Computed values

Calculations on the transition state of the gas-phase reaction Hf(MeCp)2(CH3)2 + HOSiH2OSiH2OH → Hf(OSiH2OSiH2OH)(MeCp)(CH3)2 + MeCpH (singlet path, step 1 of 2; path: direct proton transfer from the second OH; second reactant: a molecular model of a pair of neighbouring silanols; surface modeled: silica; MeCpH: 1-methylcyclopentadiene) with ωB97X-D3(BJ) yield a separation of the hafnium and oxygen atoms between which the reaction forms a bond of 2.39 Å, a MBO of the Hf–O bond that forms in the reaction of 0.35, a separation of the hydrogen and carbon atoms between which the reaction forms a bond of 1.33 Å, a MBO of the H–C bond that forms in the reaction of 0.55, a separation of the hydrogen and oxygen atoms between which the reaction forms a bond of 3.26 Å and a MBO of the H–O bond that forms in the reaction of 0.00.
Calculations on an H atom (of a hydroxyl; nearest O at 0.972 and 2.19 Å; its O has Ga at 1.86 Å (which has 4 O), Zn at 2.15 Å (4 O)) at interstitial H (charge -1; as a hydroxyl; nearest metals Ga at 2.3 Å, Zn at 2.8 Å, Ga at 3.0 Å, Ga at 3.1 Å and Ga at 3.1 Å) in amorphous Ga-Zn oxide (Ga:Zn = 5:1) with HSE06 on r²SCAN geometries (remark: such values missed their lab check, which had only other elements; a learned potential made the glass; metals trap two of the electrons, and in HSE06 such forms are almost never as stable as charge +1) yield an electric quadrupole coupling constant C_Q of the ²H nucleus of 0.281 MHz and a η_Q of 0.06.
Calculations on an antiparallel bilayer of ZrSe2 sliding from AbC AcB to AbC BaC stacking (under a vertical pressure of 2 GPa, sites lettered from the bottom, anions in capitals) with LDA (remark: not checked against measurements; rough, as the gap is nearly or fully closed) yield a shear domain wall energy (Frenkel-Kontorova model) of 0.840 eV/nm, a formation energy of a tensile domain wall within the FK model of 1.321 eV/nm and a tensile DW width (FK model) of 5.07 nm.
Calculations on CH3Br adsorbed on Si-terminated C49-TiSi2(021) (axes a < c < b) with rev-vdW-DF2 yield a change in zero-point energy upon adsorption of 0.01 eV, a sum of net atomic Bader charges over the adsorbate of -0.09 e, a work-function difference between the surface with and without the adsorbate, one adsorbate per 1.36 nm² of -0.48 eV and a maximum harmonic vibrational wavenumber of the adsorbate of 3104 cm^-1.
Calculations on an O atom (bonded to 2 Al at 1.79 to 1.93 Å and 2 W at 2.25 to 2.27 Å; 1.9 Å into the amorphous Al2O3 from the electrode's outer plane) in a stack of amorphous Al2O3 sandwiched between W(110) electrodes with 6.2 additional O atoms/nm² with LAK ΔSCF on r²SCAN geometries (remark: atoms' shifts narrowly missed their lab check; one small model of the interface; the stack has a lower, rebuilt form; the shift's zero is unsure by a few tenths of an eV) yield an O 1s binding energy shift relative to the average in amorphous Al2O3 at 3 to 5.5 Å from the metal of -1.02 eV.
Calculations on the aqueous cleavage of the Si-O bond of Si(CH3)-O at a corner of the cage Si4O6, whose other corners bear H (a cluster model of a low-k organosilicate) by HF with H3O⁺ (microsolvated by 3 additional H2O, c(preassociated etchant) = 1 mol/L, associative path) with ωB97M-V/SMD//B3LYP-D4 (remark: this method missed its lab check) yield a free energy of the pre-reaction complex with respect to the isolated reactants at 25 °C of 35.1 kJ mol⁻¹, a free energy of the adduct intermediate relative to the isolated reactants at 25 °C of 68.4 kJ mol⁻¹, a Gibbs free energy of TS2 (Si–O bond cleavage with 2 H transfers) relative to the separated reactants at 25 °C of 75.0 kJ mol⁻¹ and a ΔG of the product complex vs. separated reactants (25 °C) of -49.6 kJ mol⁻¹.
With HSE06, we obtain for Al on Si's site next to C on Si's site in beta-Si3N4 (space group P63/m) (charge 0, spin 1/2, about C1 symmetry, nucleus: Si with 4 N at 1.71 to 1.75 Å, 3.32 Å from the atom with the most spin) a Voronoi spin population of the atom of 0.001 electrons, a s-orbital spin population in the atom's PAW sphere of -0.001 electrons, a net p-electron spin within the atom's projector augmented-wave sphere of -0.001 electrons and an atomic d spin population ρ_d (PAW sphere) of 0.002 electrons.
With r²SCAN+rVV10, we obtain for defect-pyrochlore-type AgNbO3 (cell relaxed at zero pressure) (remark: not checked against measurements; functionals give different forms of the defect-pyrochlore cell; the defect-pyrochlore cell's phonons weren't tested) an E − E_perovskite of 369.0 meV per formula unit.
Calculations on Br⁻ production by DEA to gas-phase FeBr2(CO) with FeBr(CO) as the neutral fragment with B2GP-PLYP-D3(BJ)//ωB97X-D3(BJ) (remark: not checked against measurements) yield a reaction threshold energy from thermochemistry at 0 K of -0.56 eV.
Calculations on an O vacancy with 2 La in place of 2 Hf beside it near the interface of amorphous HfO2 on amorphous InGaZn4O7 (0.2 Å into the amorphous HfO2 from interface 1) with HISS (remark: one site in one model; the same calculation in HSE06 missed its lab check) yield a Fermi level above the amorphous InGaZn4O7 VBM at which charge states +2 and 0 have equal formation energy of 2.15 eV.
With PBEsol, we obtain for the band of the bend of GeH bonded to three Si (2 modes per cell) on Si0.5Ge0.5(100)-(2×1):H (one H bonded to each dimer atom) (slab model with a cell area of 1.2 nm²) (remark: not checked against measurements; one random arrangement of the alloy; rough, from few k-points) a total in-plane IR intensity per cell (both components added) of 350 km/mol.
Calculations on a free-standing 0.57 nm diameter [100] nanowire of RuSi (space group Pm-3m) (6 atoms per repeat, as Ru3Si3) with r²SCAN yield a N(E_F) of 0.390 states/(eV atom).
With r²SCAN+rVV10, we obtain for W:Hf0.5Zr0.5O2, tetragonal P42/nmc, 12.5% cation-site substitution with 6.25% cation-site vacancies as charge compensation (zero stress, one Zr14Hf12W4O64 special quasirandom structure (SQS)) (remark: the tetragonal cell is distorted, and is tetragonal only on average) a cell volume normalised by the number of cation sites of 33.38 Å³.
Calculations on Ru migration by the vacancy mechanism in ZrC (space group Fm-3m) (on C's site, paired with a vacancy of C) with r²SCAN (remark: not checked against measurements) yield an impurity–vacancy binding energy (positive if attractive) of 0.61 eV.
Calculations on the reaction IrCl(CO)3* + H* → Ir(CO)3* + HCl* on Ir(111) with harmonic transition-state theory on RPBE//rev-vdW-DF2 yield a log10 of the forward rate constant in s⁻¹ at 200 °C, per site at unit coverages of 3.9, a log10 of the forward rate constant in s⁻¹ at 300 °C, per site at unit coverages of 5.6, a log10 of the forward rate constant in s⁻¹ at 400 °C, per site at unit coverages of 6.8 and a log10 of the site-normalized backward rate constant in s⁻¹ at unit coverages, 300 °C of 8.8.
With ωB97M(2)//PBE0-D3(BJ), we obtain for the gas-phase reaction SiH3(NsBu2) → SiH3 + NsBu2 (remark: not checked against measurements) a ΔH_diss(298 K) of the bond of 367.1 kJ mol⁻¹.
Calculations on a Zn atom (bonded to 4 O; to 5 O without the defect; 3.51 Å from the defect) at an O vacancy holding two H (charge +2; as one H on metal and a hydroxyl; the missing O was bonded to 4 In; nearest metals In at 1.9 Å, In at 2.2 Å, In at 2.3 Å, In at 2.3 Å and Zn at 3.5 Å) in amorphous oxide of In and Zn in the atomic ratio 1:1 with LAK on r²SCAN geometries (remark: such values missed their lab check; a learned potential made the glass) yield a nuclear quadrupole coupling constant C_Q of ⁶⁷Zn of 19.3 MHz.
Calculations on the recoil ejection of Cl from the surface of H-passivated Si(100)-2×1 (one H on every dimer atom) after H-to-Cl exchange at an areal density of 3.4 nm⁻² (outward normal impulse on an outermost chlorine atom bound to 1 surface silicon atom, recoil energy 5.028 eV, one trajectory in a 1.18 nm² simulation cell at 0 K) with r²SCAN molecular dynamics yield a change in potential energy ΔU at t = 10.18 fs of 0.93 eV, a change in potential energy ΔU at t = 22.56 fs of 2.11 eV, a change in potential energy ΔU at t = 37.96 fs of 3.13 eV, a change in potential energy ΔU at t = 55.56 fs of 3.82 eV and a change in potential energy ΔU at t = 79.76 fs of 4.12 eV.
With PBE0-D3(BJ)//ωB97X-D3(BJ), we obtain for the reactant complex of the gas-phase oxidative addition CuCl + CH3CH2I → Cu(C2H5)ClI (singlet) (remark: not checked against measurements) an enthalpy relative to the separated reactants at 298 K of -122.7 kJ mol⁻¹.
With r²SCAN on r²SCAN+rVV10 geometries, we obtain for a surface O atom (bonded to Si, and to Si of the adsorbate; level with the adsorbate-free surface's top heavy atom) beside the adsorbed product of the step O-H* + SiMe3(NEt2) → O-SiMe2(NEt2)* + CH4 on (101) face of alpha-cristobalite SiO2 carrying 4.9 hydroxyls per square nanometre as single silanols (θ = 0.61 nm⁻²) (remark: the product may have lower forms) a Bader atomic charge q(O) in the electronic ground state of -1.63 e and a net Bader charge of the core-ionized oxygen atom, core-hole charge included of -0.91 e.
With ωB97X-D3(BJ), we obtain for gaseous HfCl4(NHMe2)⁻ (doublet, anion of: tetrachloro(dimethylamine)hafnium) a shortest central atom–ligand distance d(Hf–Cl) of 2.422 Å, a longest center-to-ligand Hf–Cl distance of 2.490 Å, a R_Hf–N of 2.440 Å, a θ_min(Cl–Hf–Cl) of 93 °, a θ_max(Cl–Hf–Cl) of 153 ° and a smallest Cl–Hf–N bond angle of 78 °.
Calculations on WOCl2/t-WSi2(112) (Si-terminated) with r²SCAN+rVV10//rev-vdW-DF2 (remark: the same calculation in rev-vdW-DF2 missed its lab check on binding energies; may be bound too weakly, as this method favours another spin; some starts fell apart, so it may be short-lived) yield a harmonic ΔG_ads at 200 °C, 10 Pa of -2.89 eV, a harmonic ΔG_ads at 300 °C, 10 Pa of -2.59 eV and a harmonic ΔG_ads at 400 °C, 10 Pa of -2.29 eV.
Calculations on a free-standing (211) film of 5 cation layers cut from antipolar orthorhombic (Pbca) HfO2 (indexed on a 10.0 × 5.2 × 5.0 Å cell, at -3% biaxial strain, bare) with one-shot HSE06 on r²SCAN+rVV10 orbitals and geometries (remark: this method missed its lab check; the k-mesh can miss a band edge) yield an ionization energy from the bulk VBM averaged over both surfaces of 8.62 eV.
With r²SCAN, we obtain for an O atom (bonded to 1 In and 3 Zn; 3.49 Å from the defect) at interstitial H (charge -1; as a hydroxyl; nearest metals Zn at 2.3 Å, In at 2.4 Å, In at 2.7 Å, In at 2.8 Å and In at 3.0 Å) in amorphous phase of In-Ga-Zn-O with 3:1:2 cation stoichiometry (remark: such values missed their lab check; a learned potential made the glass; metals trap two of the electrons, and in HSE06 such forms are almost never as stable as charge +1; includes a lasting rearrangement of the glass) a C_Q (e²qQ/h) of ¹⁷O of -2.23 MHz and a η_Q of 0.75.